Q: What does PBE+D3(BJ) give for a two-dimensional crystal of monoclinic LaYC2I2 (space group Cm) (1L nanosheet)?
A: The mean distance to the closest neighbouring atom is 2.303 Å, the thickness d from the bottommost to the topmost atom is 7.195 Å, the lattice constant a is 3.972 Å and the lattice constant b is 7.383 Å.

Q: What does GGA-PBE give for the (010) surface of ZrSn2 (space group Fddd) (4.8 Å film)?
A: The mean distance to the closest neighbouring atom is 2.981 Å, the vertical distance between the film's topmost and bottommost nuclei is 4.006 Å and the closest atom–atom distance is 2.956 Å.

Task: estimate the GGA-PBEsol result for the Cu2Sb-type MnAlGe (001) surface (space group P4/nmm) (thickness t = 5.8 Å).
Answer: mean distance to the closest neighbouring atom 2.603 Å, vertical distance between the film's topmost and bottommost nuclei 3.666 Å and closest atom–atom distance 2.573 Å

Q: What does GGA-PBE give for the (11-20) surface of anti-CdI2-type Ti2O (space group P-3m1) (8.9 Å film)?
A: The mean distance to the closest neighbouring atom is 2.049 Å, the vertical distance between the film's topmost and bottommost nuclei is 7.274 Å and the closest atom–atom distance is 1.966 Å.

Task: estimate the GGA-PBE result for the orthorhombic TiNbO4 (010) surface (space group Cmmm) (thickness t = 6.8 Å).
Answer: mean distance to the closest neighbouring atom 1.924 Å, vertical distance between the film's topmost and bottommost nuclei 6.245 Å and closest atom–atom distance 1.871 Å

Q: What does GGA-PBE give for the (010) surface of B3N2P (space group Cm) (5.3 Å film)?
A: The mean distance to the closest neighbouring atom is 1.464 Å, the vertical distance between the film's topmost and bottommost nuclei is 4.388 Å and the closest atom–atom distance is 1.286 Å.

Q: What does DFT-LDA give for a (001) slab of MgO (thickness of about 8 Å, with substitution of the outermost O by S)?
A: The mean distance to the closest neighbouring atom is 2.116 Å, the thickness d from the bottommost to the topmost atom is 7.791 Å and the separation between a replacement atom and the closest atom in the rest of the thin film is 2.224 Å.

Q: What does GGA-PBEsol give for the orthorhombic Ga2AlP3 (100) surface (space group Imm2) (thickness t = 7.7 Å)?
A: The mean distance to the closest neighbouring atom is 2.332 Å, the vertical distance between the film's topmost and bottommost nuclei is 6.227 Å and the closest atom–atom distance is 2.319 Å.